DFT results

Crystal  Space group  Method  Remark  Onset of direct absorption at 1 per μm [eV]  Computed onset above band gap [eV]  Onset of direct absorption at 10 per μm [eV]  Direct absorption at 589 nm [per μm]  Efficiency of an ideal solar cell 0.5 μm thick by direct absorption [%]
barium molybdate (BaMoO4)  #141  r2SCAN shifted to the HSE06 gap  -  5.55  0.13  5.90  0.00  0.0
Cs2CaFeI6  #12  r2SCAN+U+rVV10 shifted to the HSE06 gap  -  3.51  0.23  5.10  0.00  1.4
CsAgF2  #63  r2SCAN shifted to the HSE06 gap  -  4.14  0.93  6.71  0.00  0.0
RbNa2CuO2  #107  r2SCAN shifted to the HSE06 gap  -  4.18  0.90  5.25  0.00  0.1
alpha-B2O3  P3121  r2SCAN shifted to the HSE06 gap  -  8.71  0.25  8.72  0.00  0.0
Cs3NdAs2O6  P-3m1  r2SCAN shifted to the HSE06 gap  4f levels left out  4.39  0.00  4.77  0.00  0.0
CaMnB2O5  #14  r2SCAN+U shifted to the HSE06 gap  -  5.63  0.71  6.60  0.00  0.0
AgPbPuCl6  #102  r2SCAN+rVV10 shifted to the HSE06 gap  -  3.78  0.26  5.67  0.00  0.3
(H3O)SO3F  Pnma  r2SCAN+rVV10 shifted to the HSE06 gap  -  9.03  1.27  10.09  0.00  0.0
CsYGe2Cl8  P-1  r2SCAN+rVV10 shifted to the HSE06 gap  -  4.40  0.05  4.53  0.00  0.0
C17H15NO5  #2  r2SCAN+rVV10 shifted to the HSE06 gap  -  3.44  0.00  3.44  0.00  1.5
C17H10ClF4N3  #2  r2SCAN+rVV10 shifted to the HSE06 gap  -  3.88  0.02  3.88  0.00  0.1
C32H30CoN2O10  #2  r2SCAN+rVV10 shifted to the HSE06 gap  -  4.68  0.62  6.39  0.00  0.0
CuSn(BO3)2  P-1  r2SCAN shifted to the HSE06 gap  -  4.14  0.07  5.39  0.00  0.0
PmGdO2I2  #99  r2SCAN+rVV10 shifted to the HSE06 gap  4f levels left out  4.64  0.09  5.30  0.00  0.0
scheelite-type NaLaMo2O8  #82  r2SCAN shifted to the HSE06 gap  -  5.07  0.08  5.35  0.00  0.0
MgMnTi(PO4)3  Cc  r2SCAN+U shifted to the HSE06 gap  -  2.87  0.07  3.25  0.00  5.7
Li4ThSe4  #12  r2SCAN shifted to the HSE06 gap  -  2.96  0.15  3.73  0.00  4.7
C6H4Cl2N2Ni  #62  r2SCAN+rVV10 shifted to the HSE06 gap  -  4.12  0.55  4.72  0.00  0.0
C16H16CuN2O5  #2  r2SCAN+rVV10 shifted to the HSE06 gap  -  3.83  0.03  5.39  0.00  0.1
Mg3CdTe4  #115  r2SCAN+rVV10 shifted to the HSE06 gap  -  2.81  0.04  3.55  0.00  6.8
Bi6WO12  R-3  r2SCAN shifted to the HSE06 gap with spin–orbit coupling  -  3.32  0.43  3.53  0.00  1.9
KLiV2O6  #15  r2SCAN shifted to the HSE06 gap  -  4.63  0.06  4.77  0.00  0.0
Na2CoPt2O6  #12  r2SCAN+U shifted to the HSE06 gap  -  3.33  0.22  3.81  0.00  2.0
CsNiInCl6  P312  r2SCAN+U+rVV10 shifted to the HSE06 gap  -  5.00  0.35  5.07  0.00  0.0
Ba2SrTc2N6  #12  r2SCAN shifted to the HSE06 gap  -  2.89  0.21  3.49  0.00  5.5
Bi2TeO5  #14  r2SCAN shifted to the HSE06 gap  -  3.27  0.14  3.46  0.00  2.5
FrCmS2  #166  r2SCAN+rVV10 shifted to the HSE06 gap  -  3.05  0.15  3.47  0.00  4.1
Cs3Ca2At2Cl5  I4/mmm  r2SCAN shifted to the HSE06 gap with spin–orbit coupling  -  4.08  0.08  4.74  0.00  0.0
NaTlAgCl3  #11  r2SCAN+rVV10 shifted to the HSE06 gap  -  3.65  0.22  4.93  0.00  0.7
CsNaU2O7  #123  r2SCAN shifted to the HSE06 gap  -  4.44  0.87  4.55  0.00  0.0
CsK2TlI4  #10  r2SCAN shifted to the HSE06 gap with spin–orbit coupling  -  3.84  0.04  4.02  0.00  0.2